First-principles data

Within DFT (PBEsol), isolated Zr(ads) at step B (triangular microfacet) of Pt(111) (remark: the same calculation in r2SCAN+rVV10 missed its lab check on metal adatoms; one such structure, met by chance) is found to have an adsorption energy vs. the gas-phase atom in the incorporated or restructured geometry of -9.833 eV.